Calculated properties

crystal	case	method	remark	result
surface reaction CH2CCHC(CH2)OH_ads → CH2CCHC(CH2)O_ads + H_ads on single-crystal Mo(111)	-	rev-vdW-DF2	-	O-H bond length in the transition state (breaking bond) 1.25 angstrom; ν‡ (magnitude of the imaginary frequency, fixed slab) 1294 cm⁻¹; net Bader charge on the adsorbate in the activated complex -1.59 e; zero-point energy contribution to the forward activation barrier -0.17 eV
the reaction MoO(OH)Br2* → MoO2Br2* + H* on Si-terminated tetragonal MoSi2(112)	-	rev-vdW-DF2	the surface itself rearranges; the saddle is mainly another motion than the bond's breaking; further bonds break past the saddle	O-H bond length in the transition state (breaking bond) 2.51 angstrom; ν‡ (magnitude of the imaginary frequency, fixed slab) 192 cm⁻¹; net Bader charge on the adsorbate in the activated complex -2.51 e; zero-point energy contribution to the forward activation barrier -0.19 eV
elementary step *OH → *H + *O on the Ni/Si-terminated (111) surface of NiSi	-	rev-vdW-DF2	-	O-H bond length in the transition state (breaking bond) 1.27 angstrom; ν‡ (magnitude of the imaginary frequency, fixed slab) 1314 cm⁻¹; net Bader charge on the adsorbate in the activated complex -1.25 e; zero-point energy contribution to the forward activation barrier -0.16 eV
reaction of adsorbed H2O with adsorbed O to form 2 adsorbed OH on the Al/Rh-terminated (110) surface of RhAl	-	rev-vdW-DF2	-	O-H bond length in the transition state (breaking bond) 1.19 angstrom; H-O bond length in the transition state (forming bond) 1.27 angstrom; ν‡ (magnitude of the imaginary frequency, fixed slab) 722 cm⁻¹; net Bader charge on the adsorbate in the activated complex -1.44 e; zero-point energy contribution to the forward activation barrier -0.10 eV
the reaction WO(OH)Cl2* → WO2Cl2* + H* on Si-terminated tetragonal WSi2(112)	-	rev-vdW-DF2	-	O-H bond length in the transition state (breaking bond) 1.33 angstrom; ν‡ (magnitude of the imaginary frequency, fixed slab) 1376 cm⁻¹; net Bader charge on the adsorbate in the activated complex -1.81 e; zero-point energy contribution to the forward activation barrier -0.18 eV
surface reaction CH2OH_ads → HCHO_ads + H_ads on single-crystal Ru(0001)	-	rev-vdW-DF2	-	O-H bond length in the transition state (breaking bond) 1.39 angstrom; ν‡ (magnitude of the imaginary frequency, fixed slab) 1272 cm⁻¹; net Bader charge on the adsorbate in the activated complex -0.46 e; zero-point energy contribution to the forward activation barrier -0.24 eV
the reaction H2O* → OH* + H* on Rh(111) precovered with 9.9 CO per nm²	1.01 nm² cell	rev-vdW-DF2	-	O-H bond length in the transition state (breaking bond) 1.59 angstrom; ν‡ (magnitude of the imaginary frequency, fixed slab) 886 cm⁻¹; net Bader charge on the adsorbate in the activated complex -0.23 e; zero-point energy contribution to the forward activation barrier -0.23 eV
the reaction COOH* → CO2* + H* on Co/Si-terminated CoSi2(110)	-	rev-vdW-DF2	-	O-H bond length in the transition state (breaking bond) 1.38 angstrom; ν‡ (magnitude of the imaginary frequency, fixed slab) 1229 cm⁻¹; net Bader charge on the adsorbate in the activated complex -1.22 e; zero-point energy contribution to the forward activation barrier -0.20 eV
reaction H2O* + Cl* → HCl* + OH* on Si/Ti-terminated C54-TiSi2(131) (axes a < b < c)	-	rev-vdW-DF2	freeing the products takes more than this barrier; a reactant or product has no intact minimum	O-H bond length in the transition state (breaking bond) 1.31 angstrom; H-Cl bond length in the transition state (forming bond) 1.49 angstrom; ν‡ (magnitude of the imaginary frequency, fixed slab) 370 cm⁻¹; net Bader charge on the adsorbate in the activated complex -0.69 e; zero-point energy contribution to the forward activation barrier -0.16 eV
the reaction CHOH* → HCO* + H* on Al/Sc-terminated Al3Sc(111)	-	rev-vdW-DF2	-	O-H bond length in the transition state (breaking bond) 1.34 angstrom; ν‡ (magnitude of the imaginary frequency, fixed slab) 1419 cm⁻¹; net Bader charge on the adsorbate in the activated complex -1.84 e; zero-point energy contribution to the forward activation barrier -0.19 eV
the reaction CH2OH* → HCHO* + H* on Cu(111)	-	rev-vdW-DF2	-	O-H bond length in the transition state (breaking bond) 1.44 angstrom; ν‡ (magnitude of the imaginary frequency, fixed slab) 1304 cm⁻¹; net Bader charge on the adsorbate in the activated complex -0.34 e; zero-point energy contribution to the forward activation barrier -0.22 eV